Computed values

PET-OMat-S+D3(BJ) (machine-learned potential) gives a sheet of AuHO2 (+1.5% uniaxial strain along a shortest lattice vector) an energy relative to the unstrained cell of 1.917 meV/atom and a uniaxial stress, positive in tension of 1.243 N/m. SevenNet-0 (machine-learned potential) predicts that ordered Ge₀.₃₇₅Si₀.₆₂₅ (space group Amm2) (-2% (100) biaxial strain) has an energy relative to the unstrained cell of 7.816 meV/atom and a mean in-plane stress, positive in tension of -2.960 GPa. CHGNet 0.3.0 (machine-learned potential) gives HfTiSi2 (space group P21/m) (+2.25% shear strain between [010] and [100]) an energy relative to the unstrained cell of 1.045 meV/atom and a shear stress of 0.925 GPa. MACE-MPA-0 (machine-learned potential) predicts that SnGeSi4 (space group Cm) (+2.4% uniaxial strain along [100], other dimensions held) has an energy relative to the unstrained cell of 4.933 meV/atom and a uniaxial stress, positive in tension of 2.615 GPa. PET-OMat-S (machine-learned potential) predicts that Al₄NiRu (space group R3̄m) (+2% (101̄0) biaxial strain) has an energy relative to the unstrained cell of 6.246 meV/atom and a mean in-plane stress, positive in tension of 3.037 GPa. PBEsol predicts that Pb6SeTe5 (space group P-3m1) (+2% uniaxial strain along [11-20], other dimensions held) has an energy relative to the unstrained cell of 3.293 meV/atom and a uniaxial stress, positive in tension of 1.566 GPa. PBEsol predicts that ordered Cd₀.₅Hg₀.₅S₀.₅Se₀.₅ (space group R3m) (-1.5% (0001) biaxial strain) has an energy relative to the unstrained cell of 3.691 meV/atom and a mean in-plane stress, positive in tension of -1.395 GPa. PET-OMat-S (machine-learned potential) gives a two-dimensional crystal of VMn₂SbTe₅ (biaxial strain ε_∥ = +1%) an energy relative to the unstrained cell of 1.056 meV/atom and a mean in-plane stress, positive in tension of 1.055 N/m.